First-principles data

Compound	Symmetry	Method	Shear modulus [GPa]	Young's modulus [GPa]	lab value
Mg2BeN2	I4/mmm	r2SCAN meta-GGA	35	94	-
AlSbO4	P-421m	r2SCAN meta-GGA	130	327	-
LuRuSi3	I4mm	r2SCAN meta-GGA	49	130	-
LaRh3O6	Pnma	r2SCAN meta-GGA	70	188	-
In4Te2S	Pnnm	r²SCAN+rVV10	16	40	-
MgSi3C2N2	Pmn2_1	r2SCAN meta-GGA	141	345	-
Ca2FeMo3O12	C2/c	r²SCAN+U	29	79	-
Ca2Rh3In	P63/mmc	r2SCAN meta-GGA	35	94	-
Li2PbSnBi6	R3m	r²SCAN+rVV10	18	46	-
TlAlSiO4	R3c	r2SCAN meta-GGA	26	61	-
K2FeO3	Pbcn	r²SCAN+U	19	51	-
Th3PaC4	Fmm2	r2SCAN meta-GGA	69	178	-
Ba2ReO5	Pnma	r2SCAN meta-GGA	43	111	-
half-Heusler MgCuSb	-	r²SCAN+rVV10	45	113	-
B1 CdTe	-	r²SCAN+rVV10	23	61	CdTe (F-43m): shear modulus 14.2 GPa, Young's modulus 36.5 GPa
Hg2SnS2Br2	P2_1/c	r²SCAN+rVV10	9	25	-
Mg2HgSe3	P3m1	r2SCAN meta-GGA	16	43	-
Pr2AlGe4	Pnma	GGA-PBEsol	34	89	-
ZnSb2	Pbca	r2SCAN meta-GGA	24	62	-
Tb4PtGa12	Im-3m	r2SCAN meta-GGA	63	153	-
Sr2LaO3	I4/mmm	GGA-PBEsol	62	156	-
Rb2Tl2HgMn5Te8	Pccm	r²SCAN+rVV10	11	28	-
ZnBe2Te3	Imm2	r2SCAN meta-GGA	36	88	-
SrC3H	P-3m1	r2SCAN meta-GGA	76	185	-
Ni3As	I4/mmm	GGA-PBEsol	77	205	-
rhombohedral Ca3SiO5	R3m	r2SCAN meta-GGA	54	139	Ca3SiO5 (phase not stated): Young's modulus 135 GPa
YSc2Au6	Immm	r2SCAN meta-GGA	48	128	-
CoCrO3	R-3	r2SCAN meta-GGA	138	349	-
KCuGeS3	C2/c	r2SCAN meta-GGA	17	43	-
Li2BeNb4O8	R-3m	r2SCAN meta-GGA	113	279	-
MgTi2N3	C2/m	GGA-PBEsol	189	451	-
Ra6Pt2TlBi	P-6	r²SCAN+rVV10	14	35	-